{"formula": "bilayer of GaSe-type Ga2SSe (S-Ga-Ga-Se from the bottom) on GaSe-type Ga2SSe (Se-Ga-Ga-S from the bottom) sliding from AbbA BaaB to AbbA CbbC stacking", "case": "anion positions in capital letters, lowest atomic plane first", "xc": "optB86b-vdW", "remark": "not checked against measurements; sensitive to the choice of valence shells", "interlayer binding energy (in AbbA CbbC stacking) [meV/Å²]": 18.96, "sliding barrier (out of AbbA CbbC stacking) [meV per unit cell]": 17.27, "sliding barrier per area (out of AbbA CbbC stacking) [meV/Å²]": 1.470, "sliding barrier (out of AbbA BaaB stacking) [meV per unit cell]": 13.52, "peak interlayer shear stress (out of AbbA CbbC stacking) [MPa]": 350}
{"formula": "bilayer of BiTeCl (Cl-Bi-Te from the bottom) on BiTeCl (Te-Bi-Cl from the bottom) sliding from AbC AbC to AbC BcA stacking", "case": "anion positions in capital letters, lowest atomic plane first", "xc": "rev-vdW-DF2", "remark": "not checked against measurements; sensitive to the choice of valence shells", "interlayer binding energy (in AbC BcA stacking) [meV/Å²]": 12.29, "sliding barrier (out of AbC BcA stacking) [meV per unit cell]": 26.87, "sliding barrier per area (out of AbC BcA stacking) [meV/Å²]": 1.718, "sliding barrier (out of AbC AbC stacking) [meV per unit cell]": 21.26, "peak interlayer shear stress (out of AbC BcA stacking) [MPa]": 349}
{"formula": "bilayer of GaSe-type GaInSe2 (Se-In-Ga-Se from the bottom) on GaSe-type GaInSe2 (Se-Ga-In-Se from the bottom) sliding from AbbA BaaB to AbbA CbbC stacking", "case": "anion positions in capital letters, lowest atomic plane first", "xc": "optB86b-vdW", "remark": "not checked against measurements; sensitive to the choice of valence shells", "interlayer binding energy (in AbbA CbbC stacking) [meV/Å²]": 18.92, "sliding barrier (out of AbbA CbbC stacking) [meV per unit cell]": 15.93, "sliding barrier per area (out of AbbA CbbC stacking) [meV/Å²]": 1.214, "sliding barrier (out of AbbA BaaB stacking) [meV per unit cell]": 15.07, "peak interlayer shear stress (out of AbbA CbbC stacking) [MPa]": 279}
{"formula": "parallel-stacked bilayer PtS₂ sliding from AbC AbC to AbC BcA", "case": "anion positions in capital letters, lowest atomic plane first", "xc": "rev-vdW-DF2", "remark": "not checked against measurements; this method probably binds layers somewhat too strongly", "interlayer binding energy (in AbC AbC stacking) [meV/Å²]": 22.72, "sliding barrier (out of AbC AbC stacking) [meV per unit cell]": 55.42, "sliding barrier per area (out of AbC AbC stacking) [meV/Å²]": 5.088, "sliding barrier (out of AbC BcA stacking) [meV per unit cell]": 7.81}